{"compound": "IrCr2SbO8", "space_group": "Cmmm, no. 65", "method": "MVS", "remark": "doubtful", "density of electronic states g(E) within roughly 0.4 eV on either side of the Fermi level [states/eV per atom]": 0.224, "electron spin polarization in an energy window around E_F [%]": 92.63, "maximum local spin moment [Bohr magnetons]": 2.673}